## AlO4Ta (space group Cmc21), (001) in-plane biaxial strain of +2.25%, no out-of-plane cell relaxation
DFT (PBE) results
remark: doubtful
harmonic mean of the directional hole effective masses: 1.193 m_e

## HgSeTeZn (space group P3m1)
mBJ results
harmonic mean of the directional hole effective masses: 0.232 m_e

## InN5Sc4 (space group C2/m)
DFT (PBEsol) results
harmonic mean of the directional hole effective masses: 0.499 m_e

## CdO3Sn (space group C2/m)
r2SCAN meta-GGA results
remark: doubtful
harmonic mean of the directional hole effective masses: 2.167 m_e

## Ca4OP2 (space group I4/mmm), +2.25% (110) biaxial strain
GLLB-SC results
harmonic mean of the directional hole effective masses: 0.529 m_e

## N2SiZn (space group R-3m), shear strain of +1.8% between the [0001] and [11-20] directions
DFT-LDA results
remark: doubtful
harmonic mean of the directional hole effective masses: 0.653 m_e

## O8SiSn3 (space group Cmmm)
PBE+D3(BJ) results
harmonic mean of the directional hole effective masses: 1.727 m_e

## AlGa3N4 (space group R-3m), (0001) in-plane biaxial strain of +1.5%, no out-of-plane cell relaxation
DFT (PBE) results
harmonic mean of the directional hole effective masses: 0.724 m_e
energy difference ΔE with respect to the unstrained lattice: 6.755 meV/atom
mean in-plane stress σ_∥ (positive = tensile): 8.246 GPa